Simulation summary

PBEsol on r²SCAN+rVV10 geometries predicts that perovskite-type CaTiO3 in which strontium replaces 1 of the calcium atoms and hafnium replaces 1 of the titanium atoms in 8 formula units (one quasirandom arrangement, vanishing stress tensor, sp. gr. P1, pseudocubic directions labeled so that a ≤ b ≤ c) (remark: not checked against measurements) has a mean Born effective charge of O along a of -3.06 e, a mean Born effective charge of O along b of -3.00 e and a mean Born effective charge of O along c of -3.02 e.
PBEsol on r²SCAN+rVV10 geometries gives an anatase TiO2/GeO2 (100) superlattice (3 and 1 cation planes in turn, stress-free, space group Pmma, the ideal anatase cell's axes) (remark: not checked against measurements) a mean Born effective charge of O along a of -2.88 e, a mean Born effective charge of O along b of -2.95 e and a mean Born effective charge of O along c of -2.61 e.